Simulation summary

formula & space group & case & functional & remark & result \\
\hline
NiPt$_{5}$GeSi$_{2}$ & Amm2 & (010) face, slab thickness = 5.8 Å & HSE06 & - & density of electronic states g(E) within roughly 0.2 eV on either side of the Fermi level 0.315 states/eV per atom \\
Ti2NbSb & - & (110) film, about 10 Å thick (on the ordered crystal's own axes), with Bi for the outermost Sb & HSEsol & - & density of electronic states g(E) within roughly 0.2 eV on either side of the Fermi level 0.554 states/eV per atom \\
Ga$_{2}$CuBa & Cmcm & - & HSE12s & - & density of electronic states g(E) within roughly 0.2 eV on either side of the Fermi level 0.403 states/eV per atom \\
PtTbP & P$\bar{6}$m2 & (11$\bar{2}$0) face, slab thickness = 4.1 Å & PBEsol+SOC & - & density of electronic states g(E) within roughly 0.2 eV on either side of the Fermi level 2.706 states/eV per atom; maximum spin magnetic moment on a single atom 5.609 Bohr magnetons; largest absolute orbital contribution to an atom's magnetic moment 1.750 Bohr magnetons \\
PdAu2In & I-4m2 & (100) surface, 10.3 Å film & HSE06 & doubtful & density of electronic states g(E) within roughly 0.2 eV on either side of the Fermi level 0.374 states/eV per atom \\
YCu2Si2 & I4/mmm & (100) surface, 7.9 Å film & r²SCAN+SOC & - & density of electronic states g(E) within roughly 0.2 eV on either side of the Fermi level 0.383 states/eV per atom \\
Ga$_{4}$Ti$_{2}$La & I4/mmm & - & HISS & - & density of electronic states g(E) within roughly 0.2 eV on either side of the Fermi level 0.486 states/eV per atom \\
Ag$_{4}$RhSc$_{5}$ & P4/mmm & (101) face, slab thickness = 6.5 Å & HSE06 & doubtful & density of electronic states g(E) within roughly 0.2 eV on either side of the Fermi level 0.543 states/eV per atom \\
CoPtNi2 & I4/mmm & (100) surface, 9.0 Å film & PBEsol & - & density of electronic states g(E) within roughly 0.2 eV on either side of the Fermi level 1.371 states/eV per atom; spin polarization near the Fermi level -73.80 %; maximum spin magnetic moment on a single atom 1.978 Bohr magnetons \\
Pt$_{3}$W & Pmmn & - & optB88-vdW & - & density of electronic states g(E) within roughly 0.2 eV on either side of the Fermi level 0.621 states/eV per atom \\
MoV$_{2}$Ge$_{6}$ & C222 & (001) face, slab thickness = 6.6 Å & PBEsol & - & density of electronic states g(E) within roughly 0.2 eV on either side of the Fermi level 0.851 states/eV per atom; spin polarization near the Fermi level 4.28 %; maximum spin magnetic moment on a single atom 1.296 Bohr magnetons \\
In$_{3}$Mg$_{2}$Ca$_{3}$ & Immm & (010) face, slab thickness = 12.3 Å & HSE06 & - & density of electronic states g(E) within roughly 0.2 eV on either side of the Fermi level 0.514 states/eV per atom \\